Calculated properties

optB88-vdW//rev-vdW-DF2 gives SiH3N(CH3)2 adsorbed on Br-precovered (7.4 nm⁻²) Si-terminated Mo3Si(110) (1.35 nm² cell) (remark: a rough estimate, and no saddle; the path's top lies elsewhere) an energy to press the molecule through the layer, relative to the gas of 0.74 eV.
r2SCAN+rVV10//rev-vdW-DF2 predicts that TiCl4/C54-TiSi2(111) (Si termination, CH3 precoverage 8.8 nm⁻²) (1.36 nm² cell) (remark: may include a further rebuilding of the surface; a rough estimate, and no saddle; the path's top lies elsewhere) has an energy to press the molecule through the layer, relative to the gas of 0.49 eV.